First-principles data

Crystal  Space group  Functional  Resistivity times mean free path along worst axis [×10⁻¹⁶ Ω m²]
orthorhombic Ca3La3Pt4  Amm2  r2SCAN  31.0
tetragonal Ge3Hf4Mo  I4/mcm  r2SCAN  33.4
orthorhombic La2RhZn3  Pmm2  r2SCAN  18.3
tetragonal Mn4P2Zr  P42/mnm  r2SCAN  28.9